Calculated properties

crystal & space group & case & functional & calculated band gap Eg [eV] \\
\hline
ordered Mg0.8Zn0.2Y & P4/mmm & - & r²SCAN & 0.00 \\
(110) Ta3Mn surface & P4/mmm & t_film = 4.4 Å & BEEF-vdW & 0.00 \\